First-principles data

At the r2SCAN+rVV10 level, Fm-3m La(110) on Pnma Sr3SiO(100) shows a shortest distance across of 3.10 Å and an interface dipole of 0.96 eV.
According to r2SCAN+rVV10, a ThNi2(0001)/Ca5P3O12F(11-20) stack has a shortest distance across of 1.97 Å and an interface dipole of 1.53 eV.
According to r2SCAN+rVV10, a 4H SiC(11-20)/TaON(100) stack has a work of separation of 3.71 J/m², a shortest distance across of 1.65 Å and an interface dipole of -0.22 eV.
According to r2SCAN+rVV10 with HSE06 band edges, the MgWO4(010)/CaSb2O6(11-20) interface has a valence offset (film less substrate) of 0.47 eV and a conduction offset (film less substrate) of 0.48 eV.